With PET-MAD-S 1.6 (machine-learned potential), we obtain for InGaP2 (P3m1) (-2% uniaxial strain along [1-100]) a V/N of 23 Å³ per atom.